Within DFT (r2SCAN), ilmenite NaSbO3 (R-3) is found to have a CBM effective mass of 0.41 m_e.
Cd2SeS (P-4m2) was studied in DFT (r2SCAN), where its CBM effective mass equals 0.12 m_e.
CdMg₃SeTeS₂ (Pmm2) was studied in DFT (PBEsol), where its CBM effective mass equals 0.20 m_e.
Li₂GaAlO₄ (C2/m) was studied in DFT (r2SCAN), where its CBM effective mass equals 0.48 m_e.
Ba₄Si₃GeO₁₂ (P1) was studied in DFT (r2SCAN), where its CBM effective mass equals 0.50 m_e.
Al₁₂P₉SbAs₂ (Cm) was studied in mBJ (remark: doubtful), where its CBM effective mass equals 0.37 m_e.
A nanosheet of BN (P-6m2) (1-layer slab) was studied in MS2, where its CBM effective mass equals 0.95 m_e.
Within rSCAN, NaLiMg₂V₂O₈ (Amm2) (remark: doubtful) is found to have a CBM effective mass of 4.34 m_e.
ScGaAl₆N₈ (P1) was studied in DFT-LDA, where its CBM effective mass equals 0.32 m_e.
Within DFT-LDA, GaTeCl (Pnnm) is found to have a CBM effective mass of 0.26 m_e.
Within DFT (r2SCAN), ScInSi₂O₇ (C2) is found to have a CBM effective mass of 0.54 m_e.
A nanosheet of InGaSeTe (R3m) (1-layer slab) was studied in PBE+D3(BJ), where its CBM effective mass equals 0.15 m_e.
Within PBE+D3, a sheet of AuBr (P42/ncm) (2 layers) is found to have a CBM effective mass of 1.04 m_e.
Within DFT (PBEsol), Cd₄S₃O (P-43m) (remark: doubtful: the gap is so narrow that the bands may be inverted) is found to have a CBM effective mass of 0.05 m_e.
SnPtS₄ (P2/m) was studied in DFT (PBEsol), where its CBM effective mass equals 0.46 m_e.
Within r2SCAN+D3(BJ), a nanosheet of In₄Se₃S (C2/m) (2-layer slab) is found to have a CBM effective mass of 0.19 m_e.
Zn3CdSSeTe2 (Pmm2) was studied in DFT (PBE), where its CBM effective mass equals 0.08 m_e.
Within DFT (PBE), Cs₃K₉In₂As₆ (Pm) (remark: doubtful: the gap is so narrow that the bands may be inverted) is found to have a CBM effective mass of 0.12 m_e.
Tl2InSbS4 (I-42m) was studied in AM05 (remark: doubtful), where its CBM effective mass equals 0.35 m_e.
Ca₈BiSb₃O₂ (Amm2) was studied in rSCAN, where its CBM effective mass equals 0.24 m_e.
Sn₄S₇Se (Cm) was studied in PBE+D3(BJ) (remark: doubtful), where its CBM effective mass equals 0.37 m_e.
ScInSe3 (P3m1) was studied in PBE+D3(BJ), where its CBM effective mass equals 0.18 m_e.
Within DFT (PBE), scheelite-type PbWO₄ is found to have a CBM effective mass of 0.96 m_e.
Within rev-vdW-DF2, a sheet of PtPdSe2S2 (Pc) (2 layers) is found to have a CBM effective mass of 0.58 m_e.